reaction Al(CH3CH(CH3)O)(N(CH3)2)2* → Al(N(CH3)2)2* + CH3CH(CH3)O* on Al-terminated Al3Ti(110) | harmonic transition-state theory on RPBE//rev-vdW-DF2 | log10 of the forward rate coefficient in s⁻¹ at 200 °C 7.3 | log10 of the forward rate coefficient in s⁻¹ at 300 °C 8.3 | log10 of the forward rate coefficient in s⁻¹ at 400 °C 9.1 | log10 of the backward rate constant in site⁻¹ s⁻¹ at 300 °C and unit coverages 4.0 | log10 of the reaction probability per incident gas molecule at 300 °C -4.3